Formula & Space group & System & Method & Remark & Result \\
\hline
bare Ru(0001) & - & reaction Hf(OtBu)4 → C16H35HfO4* + H* (by C-H scission; Hf(OtBu)4 = tetrakis(tert-butoxo)hafnium) at a full inhibitor layer of bis(dimethylamino)dimethylsilane (bound by SiMe2(NMe2)2 → SiC6H17N2* + ½ H2; 1.9 per nm²), 1.57 nm² cell, gas at 10 Pa & transition-state theory on r2SCAN+rVV10 & not checked against measurements; the inhibitors move aside, over an unknown barrier; with estimated vibrations & activation energy of the reaction from the adsorbed state, from the local Arrhenius slope at 250 °C 1.79 eV; log10 of the prefactor of the reaction from the adsorbed state in s⁻¹ at 250 °C 11.4; log10 of the forward rate constant from the adsorbed state (s⁻¹) at 250 °C -5.9; base-10 logarithm of the reverse rate coefficient in s⁻¹ at 250 °C 0.2; log10 of the reactive uptake coefficient at 250 °C -18.8 \\
clean MgO(100) & - & C atom (bonded to 2 F, and to O and Mg of the surface) of intact adsorbed CF2, areal coverage of 0.71 per square nanometer & r2SCAN ΔSCF on r2SCAN+rVV10 geometries & its lab check passed, but had no case like this; at best metastable, as a reacted form is lower & C 1s core ionization energy (relative to the vacuum level of the surface with no adsorbate, calibrated using one experimental peak) 293.03 eV \\
a-TiO$_2$ slab with 4.1 surface OH per nm² & - & reaction O-H* + TiCl4 → O-TiCl3* + HCl at a full inhibitor layer of aniline (bound by aniline + OH* → C6H6N* + H2O; 2.7 per nm²), A = 1.46 nm² per cell & HSE06-D3(BJ)//r2SCAN+rVV10 & not checked against measurements; one patch of a glass that a learned potential made & transition-state level, with the zero of energy at the separated reactants -1.41 eV; E$_{TS}$ − E$_{IS}$, with the adsorbed state as initial state (IS) 0.84 eV; ΔE$_{TS}$, inhibited minus uninhibited surface, each at its best site -0.12 eV; final-state energy with products adsorbed, relative to reactants at infinite separation -1.41 eV; reaction energy from the separated reactants to the separated products -1.11 eV \\
surface obtained by adding 3.4 HF units per nm² to clean Si(100) with p(2×2) dimer buckling & - & recoil ejection of F from the surface, topmost F, bonded to 1 surface Si atom, initial velocity along the outward normal, 1.18 nm² supercell, T = 0 K & PBEsol on r2SCAN geometries & the same calculation in r2SCAN missed its lab check on differences between elements' cohesive energies & neutral F removal energy at frozen geometry 6.17 eV \\
gaseous SeH(tBu) & - & name: (tert-butyl)hydridoselenium & ωB97M-V//ωB97X-D3(BJ) & - & change in cation energy upon geometry optimization from the neutral structure -0.06 eV \\
zinc-blende GaAs & No. 216 & H interstitial defect ($\mathrm{H_{i}}$), charge +1, atom: Ga with 1 H at 1.87 Å and 3 As at 2.40 Å, 1.9 Å from the defect & HSE06 ΔSCF on r2SCAN geometries & such values missed their lab check, which had only other elements; one k-point can split like atoms by about 0.3 eV & Ga 2p binding energy shift with respect to the pristine bulk 0.80 eV \\
nitrogen-on-oxygen substitutional defect in amorphous indium-gallium-zinc oxide (In:Ga:Zn molar ratio of 2:3:1) & - & O site originally coordinated by two Ga at 1.85 and 2.02 Å and one In at 2.09 Å & HISS & a learned potential made the glass; not checked against measurements, and a related check on crystals missed; one site in one model; includes a lasting rearrangement of the glass & E$_{CBM}$ - E(-/+) 0.87 eV; E(-/+) - E$_{VBM}$ 2.76 eV \\
amorphous In-Ga-Zn oxide (In:Ga:Zn = 3:1:2) & - & In atom (bonded to 5 O; to 6 O without the defect; 2.40 Å from the defect) at an O vacancy holding one H (charge +1; as H on metal; the missing O was bonded to 2 In and 1 Ga; nearest metals Ga at 1.8 Å, In at 2.2 Å, In at 2.4 Å, Ga at 3.4 Å and Zn at 3.5 Å) & LAK on r2SCAN geometries & such values missed their lab check, which had only other elements; a learned potential made the glass & indium-115 quadrupolar coupling C_Q -180 MHz \\
gaseous Mg(EtCp) & - & name: (ethylcyclopentadienyl)magnesium & ωB97X-D3(BJ) & - & shortest centre–ligand Mg–C bond distance 2.340 Å; maximum Mg–C distance (central atom to ligand) 2.352 Å \\
wurtzite ZnO & - & Ge substitutional on Zn ($\mathrm{Ge_{Zn}}$), μ$_i$ = μ$_i$(pure element) for every species & HSE06 & not checked against measurements & ΔH$_f$ (E$_F$ = E$_{VBM}$ + E$_g$/2) -1.25 eV; most stable charge state with the Fermi level at midgap 2 e; energy of formation for net charge +2 with the electron chemical potential at the VBM -3.80 eV \\
interstitial F in non-crystalline In-Ga oxide of metal ratio In:Ga = 2:1 & - & fluoride site at q = -1, bond lengths F–Ga 1.98 Å and F–In 2.30 Å, E$_F$ at the CBM, referenced to ½F$_2$ & r²SCAN & a learned potential made the glass; not checked against measurements; one site in one model & formation energy in charge state -1 -2.89 eV \\
the aqueous oxidation of the Si-H bond of SiH(GeH3)F-H (a cluster model of SiGe) by H2O2 & - & 3 further explicit waters, etchant at 1 mol/L, multistep oxidation & ωB97M-V/SMD//B3LYP-D4 & this method missed its lab check; in ωB97M-V/SMD it lies below a neighboring minimum, so is no barrier from that side & ΔG‡(TS1) vs. separated reactants (Si–O formation + H transfer, 25 °C) 34.1 kJ/mol \\